{"compound": "LaSb3O9", "space_group": "Cmcm, orthorhombic", "method": "r2SCAN", "K0 [GPa]": 150}
{"compound": "SrZn2As2", "space_group": "P-3m1", "method": "HSE06", "calculated direct gap Eg^dir [eV]": 1.10, "crystallographic density Dx [g/cc]": 5.40, "energy relative to competing phases [meV/atom]": -96}
{"compound": "AlSiO3", "space_group": "P-31m", "system": "temperature: 300", "method": "HSE06", "component of the lattice thermal conductivity tensor along c at 300 K (DFT-HSE06, BTE) [W m⁻¹ K⁻¹]": 45.25}
{"compound": "Mg4HgS5", "space_group": "R3m, rhombohedral", "method": "Kwant, on bands from HSE06 with spin-orbit coupling", "forward-bias peak tunneling current [log₁₀ of A/cm²]": -2.7, "zero-bias tunnelling resistance-area product R0A [log₁₀ of Ω cm²]": 0.7, "J_tunnel at 0.3 V reverse bias [log₁₀ of A/cm²]": 0.64}